{"formula": "W₂CoB₂", "sg": "Immm", "case": "(112) surface plane, top layer B, then W", "xc": "DFT (r2SCAN)", "γ_surf [J m⁻²]": 3.28}